DFT results

the aqueous cleavage of the Al-O bond of Al(OH)F(H2O)-OAl(OH)2(H2O) (a cluster model of Al2O3) by water, 3 further explicit waters, in pure water, hydrolysis
functional: ωB97M-V/C-PCM//B3LYP-D4
remark: this method missed its lab check; the change with temperature is unreliable; the metal has fewer neighbors than in many solids, so may react far more easily than its film; the metal may hold too few waters; ωB97M-V's barriers on metals are below measured ones; forms with a further bridge, which can be much lower, were left out
log10 of the Eyring rate constant per bond (s⁻¹) in pure water at 80 °C: 5.4
log10 of the Eyring rate constant per bond (s⁻¹) in pure water at 160 °C: 6.7

Al(N(CH3)2)Cp adsorbed on Al-terminated Ni2Al3(10-11)
functional: rev-vdW-DF2
shortest adsorbate-surface Al-Al bond length: 2.65 Å
shortest N–Al bond length between adsorbate and surface: 2.01 Å
shortest C–Al bond length between adsorbate and surface: 2.07 Å
intra-adsorbate Al–N bond length: 1.99 Å
intra-adsorbate C–N bond length: 1.48 Å
length of the longest C-C bond within the adsorbed species: 1.57 Å